PET-MAD-S 1.6 (machine-learned potential) gives TlGaCl5F [P1, no. 1] a Hill shear modulus of 16.83 GPa, a polycrystalline Young's modulus (Hill) of 42.75 GPa, a maximum zone-centre phonon frequency ω_max of the modelled cell of 444.3 cm-1, an enthalpy of mixing ΔH_mix from the R-3 end members TlGaF6 and TlGaCl6 of 30.07 meV/atom, a Hill-averaged Poisson ratio of 0.270 and an aggregate compressional wave velocity VP of 3.480 km s⁻¹.

PBEsol predicts that Rb2AgAuS2 (rubidium silver gold sulfide) [P-6m2, no. 187] has a Hill shear modulus of 13.26 GPa, a polycrystalline Young's modulus (Hill) of 35.79 GPa, a c11 of 80.25 GPa, a c12 of 65.11 GPa, a c13 of 15.41 GPa and a c33 of 45.77 GPa.

PBEsol predicts that Cd6MgSe3Te4 [R3m] has a Hill shear modulus of 14.18 GPa, a polycrystalline Young's modulus (Hill) of 38.42 GPa, a c11 of 67.07 GPa, a c12 of 34.25 GPa and a c13 of 30.84 GPa.

PET-OMat-S (machine-learned potential) gives ReCrB2 (rhenium chromium boride) [Amm2, no. 38] a Hill shear modulus of 161.1 GPa, a polycrystalline Young's modulus (Hill) of 412.1 GPa, a Hill-averaged Poisson ratio of 0.279, an aggregate compressional wave velocity VP of 6.732 km s⁻¹, a S-wave velocity of the polycrystalline material of 3.728 km s⁻¹ and a ΘD (elastic) of 587.9 K.

PET-OMat-S (machine-learned potential) predicts that MgCd2STe2 [C2, no. 5] (remark: doubtful) has a Hill shear modulus of 16.33 GPa, a polycrystalline Young's modulus (Hill) of 43.63 GPa, a Hill-averaged Poisson ratio of 0.336, an aggregate compressional wave velocity VP of 3.558 km s⁻¹, a S-wave velocity of the polycrystalline material of 1.770 km s⁻¹ and a ΘD (elastic) of 193.6 K.

LDA predicts that As4Se3 [R-3m] (remark: doubtful: it relaxed to a cell whose proportions differ from the given one's by over 8%) has a Hill shear modulus of 37.76 GPa, a polycrystalline Young's modulus (Hill) of 93.96 GPa, a c11 of 130.9 GPa, a c12 of 43.99 GPa, a c13 of 40.18 GPa and a c33 of 68.86 GPa.

MACE-MPA-0 (machine-learned potential) predicts that Ta3NbMo2 intermetallic [P4/mmm, no. 123] has a Hill shear modulus of 57.56 GPa, a polycrystalline Young's modulus (Hill) of 159.6 GPa, a c11 of 387.9 GPa, a c12 of 163.6 GPa, a c13 of 155.9 GPa and a c33 of 375.4 GPa.

PET-OMat-S (machine-learned potential) predicts that In3P2As [P-4m2, no. 115] has a Hill shear modulus of 29.33 GPa, a polycrystalline Young's modulus (Hill) of 74.54 GPa, a c11 of 100.0 GPa, a c12 of 21.71 GPa, a c13 of 41.22 GPa and a c33 of 79.48 GPa.